formula	symmetry	case	method	ionization potential [eV]
V2O5	C2/m	sheet, 2 layers	mBEEF	9.4